compound; symmetry; system; theory; remark; result
diamond cubic elemental silicon; -; nearest-neighbor In(Si)–Se(Si) pair, charge 0, spin 1/2, about C3v symmetry, nucleus: Si with 4 Si at 2.35 to 2.36 Å, 5.82 Å from the atom with the most spin, mean of 6 alike; r²SCAN on HSE06 geometries; probably depends on the cell's size; net spin on the atom (in its Voronoi cell) 0.009 electrons
ordered Hf0.5Zr0.5O2; Pc; nearest-neighbor Al(Zr)–Ti(Hf) pair, polar orthorhombic phase, Hf and Zr in alternate (001) planes, charge -2, spin 1/2, about C1 symmetry, nucleus: Ti with 6 O at 2.02 to 2.20 Å, part of the defect and with the most spin; PBEsol on HSE06 geometries; -; net spin on the atom (in its Voronoi cell) 0.791 electrons
cubic gallium monophosphide; -; nearest-neighbor N(P)–S(P) pair, charge 0, spin 1/2, about Cs symmetry, nucleus: Ga with 4 P at 2.36 to 2.37 Å, 7.33 Å from the atom with the most spin; DD-PBE0 on HSE06 geometries; this charge is never the stable one; net spin on the atom (in its Voronoi cell) 0.014 electrons
ferroelectric orthorhombic hafnium(IV) oxide; -; nearest-neighbor F(O)–N(O) pair, charge +1, spin 1/2, on the O site with 3 Hf at a mean 2.10 Å and the O site with 3 Hf at a mean 2.10 Å, about C1 symmetry, nucleus: Hf with 1 N at 2.10 Å and 6 O at 2.13 to 2.22 Å, 2.1 Å from the atom with the most spin; HSE06; the electron may be partly the host's own; "net spin on the atom (in its Voronoi cell) -0.002 electrons; net s spin on the atom (in its PAW sphere) -0.001 electrons; net p spin on the atom (in its PAW sphere) -0.001 electrons; net d spin on the atom (in its PAW sphere) -0.004 electrons"
hafnon (hafnium(IV) silicate); -; nearest-neighbor N(O)–Si(Hf) pair, charge 0, spin 1/2, about Cs symmetry, nucleus: Si with 3 O at 1.63 to 1.64 Å and 1 N at 1.78 Å, 1.78 Å from the atom with the most spin; PBEsol on HSE06 geometries; -; net spin on the atom (in its Voronoi cell) 0.013 electrons
4H-SiC; P63mc; Sc on Si's site next to interstitial O, 4H polytype, charge +1, spin 1, on the quasi-cubic site of Si, about C1 symmetry, nucleus: C with 3 Si at 1.82 to 1.85 Å and 1 Sc at 2.08 Å, 3.58 Å from the atom with the most spin; r²SCAN on HSE06 geometries; the ground state is unsure; net spin on the atom (in its Voronoi cell) 0.124 electrons
rutile tin(IV) oxide; P4_2/mnm; point defect Cd(Sn), charge +1, spin 3/2, about C1 symmetry, nucleus: Sn with 6 O at 2.06 to 2.07 Å, 3.92 Å from the atom with the most spin, mean of 2 alike; PBEsol on HSE06 geometries; another electronic state than HSE06's; net spin on the atom (in its Voronoi cell) -0.001 electrons
zinc-blende indium monophosphide; -; nearest-neighbor P(In)–P(In) pair, charge +1, spin 1/2, about C1 symmetry, nucleus: In with 4 P at 2.54 to 2.59 Å, 6.42 Å from the atom with the most spin; r²SCAN on HSE06 geometries; this charge is never the stable one; net spin on the atom (in its Voronoi cell) 0.023 electrons